A gold interstitial defect (Auᵢ) in zircon (ZrSiO₄) was studied in r2SCAN meta-GGA (remark: the spin is unsure; a lower state may be missing), where its unpaired electrons (charge +4) equals 1, its unpaired electrons (charge +3) equals 0.0, its unpaired electrons (charge +2) equals 1, its unpaired electrons (charge +1) equals 0.0, its local moment on the Au atom (charge +4, in its PAW sphere) equals 0.31 μB and its local moment on the Au atom (charge +2, in its PAW sphere) equals 0.43 μB.
Interstitial Ti in Si2CN4 (Aea2) was studied in r2SCAN meta-GGA (remark: the spin is unsure; a lower state may be missing), where its unpaired electrons (charge +3) equals 1, its unpaired electrons (charge +2) equals 2, its unpaired electrons (charge +1) equals 1, its unpaired electrons (charge 0) equals 0.0, its unpaired electrons (charge -1) equals 1 and its unpaired electrons (charge -2) equals 0.0.
A substitutional chromium impurity at the gallium site (CrGa) in GaAl₃P₄ (P-43m) (ordered alloy) was studied in r2SCAN meta-GGA, where its unpaired electrons (charge +1) equals 2, its unpaired electrons (charge 0) equals 3, its unpaired electrons (charge -1) equals 4, its unpaired electrons (charge -2) equals 5, its local moment on the Cr atom (charge +1, in its PAW sphere) equals 2.28 μB and its local moment on the Cr atom (charge 0, in its PAW sphere) equals 2.76 μB.
Within r2SCAN meta-GGA, an oxygen interstitial defect (Oᵢ) in zinc-blende ZnS (F-43m) (remark: the spin is unsure; a lower state may be missing) is found to have a unpaired electrons (charge +1) of 1, a unpaired electrons (charge 0) of 0.0, a unpaired electrons (charge -2) of 0.0 and a local moment on the O atom (charge +1, in its PAW sphere) of 0.18 μB.
Within r2SCAN+rVV10, interstitial Co in Mg3CdTe4 (P-43m) (an ordered alloy) (remark: a lower state may be missing) is found to have a unpaired electrons (charge +2) of 3, a unpaired electrons (charge +1) of 2, a unpaired electrons (charge -1) of 2, a local moment on the Co atom (charge +2, in its PAW sphere) of 2.37 μB, a local moment on the Co atom (charge +1, in its PAW sphere) of 1.87 μB and a local moment on the Co atom (charge -1, in its PAW sphere) of 1.72 μB.
Within r2SCAN meta-GGA, a substitutional calcium impurity at the indium site (CaIn) in ZnInGaO₄ (R3m) is found to have a unpaired electrons (charge +1) of 0.0.
Rh on Zr's site in HfZrO4 (P-1) (an ordered alloy) was studied in r2SCAN meta-GGA (remark: the spin is unsure), where its unpaired electrons (charge +2) equals 3, its unpaired electrons (charge +1) equals 2, its unpaired electrons (charge 0) equals 1, its unpaired electrons (charge -1) equals 0.0, its unpaired electrons (charge -3) equals 0.0 and its unpaired electrons (charge -5) equals 0.0.
Within r2SCAN meta-GGA, a substitutional manganese impurity at the gallium site (MnGa) in zinc-blende GaP (F-43m) is found to have a unpaired electrons (charge 0) of 4, a unpaired electrons (charge -1) of 5, a local moment on the Mn atom (charge 0, in its PAW sphere) of 3.87 μB and a local moment on the Mn atom (charge -1, in its PAW sphere) of 4.12 μB.